- amorphous phase of InGaZnO4 (3 K/ps quench), O atom (bonded to 1 In, 1 Ga and 1 Zn at 1.87 to 2.09 Å), defect-free, melt-quenched sample 7: r²SCAN (remark: such values missed their lab check; a learned potential made the glass) ¹⁷O NMR quadrupolar coupling parameter C_Q 4.38 MHz, quadrupole asymmetry parameter η 0.31
- rhodium silicide (RhSi) in Pnma, orthorhombic, randomly located oxygen interstitial defects (O_i), concentration of 3.0 per 100 host sites: PBEsol (remark: many defects may have changed form on relaxing) RMS atomic displacement from lattice sites 0.18 angstrom, largest principal strain against the perfect crystal at equal volume (in any cell, uncertain by up to 2 points) 1.0 %, average number of silicon atoms coordinating an interstitial 2.9, average number of rhodium atoms coordinating an interstitial 1
- isolated neutral As–Bi diatomic system, collision: head-on, energy: CM frame, electronic state: lowest found: scalar-relativistic LDA (remark: not checked against measurements) turning-point distance for a collision energy of 300 eV 0.947 angstrom, turning-point distance for a collision energy of 1000 eV 0.703 angstrom, turning-point distance for a collision energy of 3000 eV 0.513 angstrom
- the gas-phase dissociation SnF4(py) → SnF4 + pyridine, py: pyridine: r2SCAN-D4//ωB97X-D3(BJ) (remark: not checked against measurements) 0 K bond dissociation energy 1.36 eV
- reaction Ti(CH3CH(CH3)O)3(NH3)* → Ti(CH3CH(CH3)O)2(NH3)* + CH3CH(CH3)O* on N/Ti-terminated TiN(100): optB88-vdW//rev-vdW-DF2 (remark: the same calculation in rev-vdW-DF2 missed its lab check) activation barrier relative to the adsorbed reactant 1.34 eV
- Σ41 (338)[1-10] symmetric tilt grain boundary in bcc Nb: RPBE (remark: the same calculation in r2SCAN missed its lab check; may depend on the cell's size) grain boundary energy 0.913 J/m²
- Gd,Nb co-doped antipolar orthorhombic Pbca HfO2 with 12.5% Gd and 12.5% Nb on the cation sites, stress-free, Hf24Gd4Nb4O64 SQS supercell, one configuration: r²SCAN (remark: not checked against measurements) shortest cell edge in the pseudocubic setting 5.039 angstrom, median of the three pseudocubic lattice parameters 5.100 angstrom, longest pseudocubic lattice constant 5.254 angstrom
- monoclinic HfO2(-111) fluorinated to 18.3 F atoms/nm², surface Hf atom (bonded to 3 O and 4 F, and to O of the adsorbate; 2.1 Å below the adsorbate-free surface's top heavy atom) beside intact adsorbed HCOOH, adsorbed at a surface density of 0.76 × 10¹⁴ per cm²: HSE06 ΔSCF on r2SCAN+rVV10 geometries (remark: its lab check passed, but had no case like this; the surface is metastable, as it has a lower form; its calibration, in a metal, may not carry over; a bond of the surface opens; less sure for a transition metal in a compound) Hf 4f7/2 BE (vs. E_vac of the adsorbate-free surface, one-point calibration to experiment) 25.01 eV
- amorphous In-Ga-Zn-O (In:Ga:Zn = 1:1:4), Ga atom (bonded to 4 O; to 5 O without the defect; 3.43 Å from the defect) at an O vacancy holding one H (charge -1; as H on metal; the missing O was bonded to 1 Ga and 3 Zn; nearest metals Ga at 1.7 Å, Zn at 2.0 Å, Zn at 2.5 Å, Zn at 2.6 Å and Zn at 3.3 Å): HSE06 on r2SCAN geometries (remark: such values missed their lab check; a learned potential made the glass; it may ionize in a larger cell; metals trap two of the electrons, and in HSE06 such forms are almost never as stable as charge +1; includes a lasting rearrangement of the glass) nuclear quadrupole coupling constant C_Q of ⁷¹Ga -22.2 MHz
- H-covered Si(110), reaction SiHCl3(g) + H* → SiHCl2* + HCl(g) (exchange with a surface group; the two bonds swap partners) at a surface Si atom, surface supercell of 1.25 nm²: transition-state theory on HSE06-D3(BJ)//r2SCAN+rVV10 (remark: not checked against measurements) base-10 logarithm of the per-site rate (s⁻¹, per free site) of barrier crossing from the gas at 1 Torr and 400 °C -13.6, base-10 logarithm of the per-site rate (s⁻¹, per free site) of barrier crossing from the gas at 1 Torr and 600 °C -10.0, base-10 logarithm of the per-site rate (s⁻¹, per free site) of barrier crossing from the gas at 1 Torr and 800 °C -7.6, base-10 logarithm of the per-site rate (s⁻¹, per free site) of barrier crossing from the gas at 1 Torr and 1000 °C -6.0, log10 k_ads→TS (k in s⁻¹) at 400 °C -5.1, log10 k_ads→TS (k in s⁻¹) at 600 °C -1.1
- the gas-phase dissociative ionization e⁻ + PtBr2 → PtBr + Br⁺ + 2 e⁻: PBE0-D3(BJ)//ωB97X-D3(BJ) (remark: not checked against measurements) thermochemical onset at 0 K 14.94 eV
- O-vacancy defect with both H and F introduced, close to the am-SiO2/am-InGaZnO4 interface in model 2, d_int = 0.4 Å (in a-SiO2, from interface #1): HSE06 (remark: one site in one model; its depth differs with its charge) net spin moment, q = +2 0.00 Bohr magnetons